Computed values

[DFT-PBEsol] ordered ScSe0.75S0.25 in Cmmm: logarithmic mean energy of the phonons that couple = 16.8 meV, London penetration depth without defects = 63 nm, coherence length without defects = 457 nm, spread of the superconducting gap over the Fermi surface = 77 %, product of λ and the phonons' mean square energy = 190 meV²
[Boltzmann equation in r2SCAN+U] ordered scheelite-type Mo2FeBi3O12 (remark: without scattering by spins): ratio of the best direction's lattice thermal conductivity to the worst's at 300 K by the Boltzmann equation in r2SCAN+U = 1.73, lattice thermal conductivity in its worst direction at 300 K by the Boltzmann equation in r2SCAN+U = 1.12 W/(m K), mean lattice thermal conductivity at 300 K by the Boltzmann equation in r2SCAN+U = 1.51 W/(m K)
[r2SCAN+rVV10] In3SbTe2(105) in Immm: work function = 4.5 eV
[DFT-r2SCAN] Sc4SbS3 in P63/mmc: spin polarisation of the current, negative for the minority spin = 0.00 %, lowest plasma frequency of any direction = 1.63 eV, highest plasma frequency of any direction = 4.04 eV, resistivity times mean free path = 17.8 10⁻¹⁶ Ω m², resistivity times mean free path, along the best axis = 13.1 10⁻¹⁶ Ω m², resistivity times mean free path, along the worst axis = 62.3 10⁻¹⁶ Ω m²